First-principles data

Calculations on Tl3NbS4 (space group I-43m) with r2SCAN+rVV10 yield an energy released on O2 uptake of 4.88 eV per molecule and a relative mass taken up as O2 in the first step of 2.7 %. With r2SCAN, we obtain for monoclinic germanium monophosphide an energy released on O2 uptake of 6.22 eV per molecule and a relative mass taken up as O2 in the first step of 54.0 %. With r2SCAN, we obtain for Tl2SnS3 (space group P2_1/m) an energy released on O2 uptake of 4.08 eV per molecule and a relative mass taken up as O2 in the first step of 15.4 %. With r2SCAN+rVV10, we obtain for RbGaSn2S6 (space group P1) (remark: the crystal is unstable) an energy released on O2 uptake of 4.51 eV per molecule.